First-principles data

Mg3Co2Ga3 in Pnma; DFT (r2SCAN); net moment 0.00 μB per atom
Mg3CrN3 in P63/mmc; DFT (r2SCAN); hole mass (in the ab plane) 7.4 m_e; hole mass (along c) 9.2 m_e
NaInSi2O6 in C2/c; DFT (r2SCAN); electrons per atom (filled shells, O 2p) 5.1; band centre from the valence band top (filled shells, O 2p) -2.43 eV
Ba3FeUSe6 in R-3c; r²SCAN+rVV10; electron mass (in the ab plane) 5.4 m_e; electron mass (along c) 1.4 m_e
K3Dy2YTe6 in C2/m; r²SCAN+rVV10 shifted to the HSE06 gap; refractive index at 589 nm (perpendicular to the ab plane) 2.57; refractive index at 589 nm (along b) 2.86; refractive index at 589 nm (along a) 2.86
Y4InSn3 in Pmm2; DFT (r2SCAN) (remark: metallic, and in good metals electrons carry most of the heat); bulk over shear modulus 1.76; longitudinal sound speed 4.40 km/s; transverse sound speed 2.50 km/s; mean sound speed 2.78 km/s; Debye temperature 273 K; minimum lattice thermal conductivity 0.57 W/(m K)
Mg2RuGe2 in C2/m; DFT (r2SCAN); mean Bader basin volume (Mg) 6.7 Å³; mean Bader basin volume (Ru) 24.0 Å³; mean Bader basin volume (Ge) 26.0 Å³
LaPt2GaAl in P4/nmm; DFT (r2SCAN); volume 19.5 Å³ per atom